| Crystal | Space group | Case | experiment | Functional | Remark | Surface energy per unit area [J/m2] |
|---|---|---|---|---|---|---|
| roquesite (copper indium disulfide) | - | (110) surface plane, 9.9 Å slab | - | r²SCAN | doubtful: it includes the strain energy of another functional's geometry | 0.51 |
| rock-salt zirconium(III) nitride | - | (110) surface plane, 6.4 Å slab | - | GGA-PBE | doubtful: it includes the strain energy of another functional's geometry | 2.65 |
| Cd5S3SeTe | R3m | (11-20) surface, 4.2 Å film | - | PBE+D3(BJ) | doubtful: it includes the strain energy of another functional's geometry | 0.40 |
| ZnSnSb2 | I-42d | (110) surface, 6.6 Å film | - | LDA | - | 0.63 |
| face-centered cubic copper | - | (111) surface plane, 12.6 Å slab | Cu (Fm-3m): mean surface energy = 1.725 J/m² (crystal-vapour) | LDA | doubtful: it includes the strain energy of another functional's geometry | 1.76 |
| gold sesquioxide (Au2O3) | No. 43 | (010) surface plane, 12.8 Å slab | - | MACE-MPA-0+D3(BJ) (machine-learned potential) | - | 1.29 |
| L10 AuAg | P4/mmm | (101) surface, 14.4 Å film | - | EAM (force field) | - | 0.95 |
| HfTaN2 | P-6m2 | (11-20) surface, 4.5 Å film | - | GGA-PBE | doubtful: it includes the strain energy of another functional's geometry | 2.45 |
| Ga2AsBi | No. 160 | (11-20) surface plane, 4.2 Å slab | - | PET-OMat-S (machine-learned potential) | - | 0.28 |
| Be2Mn | No. 194 | (10-10) surface plane, 7.1 Å slab | - | GGA-PBEsol | doubtful | 3.60 |
| hexagonal rhenium diboride | - | (10-10) surface plane, 10.1 Å slab | - | RPBE | doubtful: it includes the strain energy of another functional's geometry | 3.01 |
| B3 aluminium antimonide | - | (110) surface plane, 4.4 Å slab | - | PET-MAD-S 1.6 (machine-learned potential) | - | 0.56 |
| indium(II) selenide (InSe) | No. 58 | (010) surface plane, 16.6 Å slab | - | GGA-PBE | doubtful: it includes the strain energy of another functional's geometry | 0.42 |
| VW2Si6 | No. 71 | (110) surface plane, 8.8 Å slab | - | GGA-PBE | doubtful: it includes the strain energy of another functional's geometry | 2.26 |
| CdSiN2 | No. 160 | (11-20) surface plane, 7.9 Å slab | - | GGA-PBE | - | 0.28 |
| alpha-plumbous fluoride | No. 62 | (010) surface plane, 7.7 Å slab | - | r²SCAN | doubtful: it includes the strain energy of another functional's geometry | 0.33 |
| perovskite lanthanum indium oxide | - | (100) surface plane, 11.9 Å slab | - | PET-OMAD-S (machine-learned potential) | - | 0.88 |
| BaSr2O3 | P-3m1 | (10-10) surface, 9.6 Å film | - | MACE-MPA-0 (machine-learned potential) | - | 1.20 |
| magnesium metasilicate (MgSiO3) | No. 161 | (11-20) surface plane, 4.9 Å slab | - | GGA-PBEsol | doubtful: it includes the strain energy of another functional's geometry | 1.29 |
| Si2CGe | No. 156 | (11-20) surface plane, 5.2 Å slab | - | PET-OMAD-S (machine-learned potential) | - | 0.87 |
| α-cristobalite germanium(IV) oxide | - | (100) surface plane, 7.5 Å slab | - | PBEsol+D3(BJ) | doubtful: it includes the strain energy of another functional's geometry | 0.49 |
| orthorhombic platinum monosilicide | - | (001) surface plane, 12.0 Å slab | - | PET-OMAD-S (machine-learned potential) | - | 1.68 |
| Li3InGa | No. 160 | (11-20) surface plane, 6.9 Å slab | - | GGA-PBE | - | 0.68 |
| NiCuAl2 | No. 123 | (110) surface plane, 8.2 Å slab | - | MACE-MPA-0 (machine-learned potential) | - | 1.23 |